Calculated properties

crystal  space group  case  method  remark  surface energy per unit area [J m⁻²]
CaScSe₂ (101̄0)  R3̄m  slab thickness = 6.8 Å  HSE06 hybrid DFT  doubtful: it includes the strain energy of another functional's geometry  0.96